Computed values

We ran PBEsol+DMFT on RuCo<sub>2</sub>Ni (space group Cm) and found that its calculated band gap is 0.00 eV. When CoPt5Zn4 (space group P4/mmm) (-0.5% biaxial strain in the (001) plane) is calculated with r2SCAN, the calculated band gap is 0.00 eV. When beta-molybdenum disilicide is calculated with mBJ (remark: doubtful: the gap is so narrow that the bands may be crossed or inverted), the calculated band gap is 0.09 eV. We ran r2SCAN on Ni<sub>8</sub>Al<sub>2</sub>P (space group Immm) (uniaxial [100] strain of +2.4%) and found that its calculated band gap is 0.00 eV. We ran HSE06 on CaHfSiO<sub>5</sub> (space group C2/c) and found that its calculated band gap is 6.73 eV. We ran HSE06 on hexagonal cadmium selenide and found that its calculated band gap is 1.53 eV. As measured, it has a band gap of 1.8 eV (hexagonal). When Ta5W4 (space group P-3m1) (on the lattice of Cr5W4) is calculated with PBEsol, the calculated band gap is 0.00 eV. When MnFeCo<sub>6</sub> (space group Cmmm) is calculated with HSE06, the calculated band gap is 0.00 eV. When CdPb<sub>2</sub>Sn<sub>3</sub>Te<sub>5</sub>Se (space group Cm) (keeping the MgPb<sub>2</sub>Sn<sub>3</sub>Te<sub>5</sub>Se lattice) is calculated with HSE06, the calculated band gap is 0.67 eV. When Cu<sub>4</sub>Hg<sub>2</sub>SnGeSe<sub>8</sub> (space group Amm2) (keeping the Cu<sub>4</sub>Hg<sub>2</sub>SnGeS<sub>8</sub> lattice) is calculated with PBEsol, the calculated band gap is 0.00 eV. We ran EV93 on NiPbCl<sub>6</sub> (space group R-3) and found that its calculated band gap is 0.45 eV. When red lead (space group Pbam) (under an applied pressure of 9 GPa) is calculated with LDA, the calculated band gap is 0.87 eV. Measurements on Pb3O4 (red lead, P42/mbc) at ambient pressure find a band gap of 2.25 eV.